Simulation summary

TiN(100) (clean surface), tricarbonyl(trimethylenemethane)ruthenium adsorbed on a full inhibitor layer of trichloro(propyl)silane (bound by Si(nPr)Cl3 → SiC3H7Cl2* + Cl*; 1.7 per nm²), surface cell area 1.78 nm² by r2SCAN+rVV10 -> shortest adsorbate–surface O–Ti distance (O of the adsorbate, Ti of the surface) 2.33 Å, vertical distance of the precursor's Ru above the undisturbed layer's highest heavy atom -0.2 Å, net Bader charge of the adsorbed molecule -0.04 e
bare C54 TiSi2(001) surface, trimethoxy(propyl)silane adsorbed, surface cell area 1.57 nm² by r2SCAN+rVV10 (remark: a lower, reacted state exists; includes a rearrangement of the surface; the slab has a lower form) -> shortest adsorbate–surface O–Ti distance (O of the adsorbate, Ti of the surface) 2.01 Å, shortest Si–Si distance between the molecule and the surface 2.43 Å, maximum relative elongation of the molecule's Si–O bonds on adsorption 16 %, net Bader charge of the adsorbed molecule -0.62 e
amorphous TiO2 with 4.1×10¹⁴ OH/cm², H2O adsorbed on a full inhibitor layer of ethanol (bound by EtOH + OH* → C2H5O* + H2O; 4.1 per nm²), surface cell area 1.46 nm² by r2SCAN+rVV10 (remark: one patch of a glass that a learned potential made) -> shortest adsorbate–surface O–Ti distance (O of the adsorbate, Ti of the surface) 2.24 Å, shortest adsorbate–surface H–O distance (H of the adsorbate, O of the surface) 1.59 Å, maximum relative elongation of the molecule's O–H bonds on adsorption 5 %, net Bader charge of the adsorbed molecule 0.01 e